First-principles data

Compound; Case; Method; Remark; Result
monoclinic HfO2; N_O–Ta_Hf pair, charge -1, spin 1/2, on the O site with 4 Hf at a mean 2.20 Å, about C1 symmetry, nucleus: Ta with 6 O at 2.05 to 2.24 Å and 1 N at 2.12 Å, part of the defect and with the most spin; hybrid DFT (HSE06); "transition-metal guests' couplings missed their lab check; much of the isotropic part may be the PAW potential's error; the PAW potential made test molecules' isotropic parts too large; the orbital term is left out, and may be large; the isotropic part lacks core polarization; in a test radical the isotropic part was over 25% off the all-electron value"; A_iso(¹⁸¹Ta) -448 MHz
o-Hf0.5Zr0.5O2(100) on a-SiO2; "Hf atom (bonded to 7 O at 2.02 to 2.50 Å and 1 Cl at 2.52 Å; bonded to the added Cl; 0.7 Å into the orthorhombic Hf0.5Zr0.5O2 from the interface) at an O vacancy with added Cl (charge +1; 0.6 Å into the orthorhombic Hf0.5Zr0.5O2 from the interface) in a stack"; r2SCAN ΔSCF on HSE06 geometries; "atoms' shifts narrowly missed their lab check; one small model of the interface; the alloy is an ordered stand-in; the frozen core made Hf's shifts 21% too large in test molecules"; ΔBE (Hf 4f, same atom, with defect minus without) 0.61 eV
gas-phase protolysis Ni(tmeda)ClF + HF → Ni(tmeda)F2 + HCl; tmeda: tetramethylethylenediamine; ωB97M-V//ωB97X-D3(BJ); this method missed its lab check on transition metals' reaction enthalpies; "enthalpy of reaction at 298 K 58.5 kJ/mol; ΔG_r at 1 bar and 100 °C 57.3 kJ/mol; ΔG_r at 1 bar and 200 °C 56.9 kJ/mol; ΔG_r at 1 bar and 300 °C 56.5 kJ/mol; ΔG_r at 1 bar and 400 °C 56.1 kJ/mol"
hydroxylated bixbyite In2O3(111), with 3.4 bridging OH per nm²; "C atom (in C3H9Si; bonded to 3 H and Si; one of 3 alike) of reacted SiMe3Cl (split into C3H9Si (on O) and Cl (on In)), coverage 0.56 per nm²"; PBEsol ΔSCF on r2SCAN+rVV10 geometries; "its lab check passed, but had no case like this; other products may be lower"; C 1s BE (vs. E_vac of the adsorbate-free surface, one-point calibration to experiment) 287.94 eV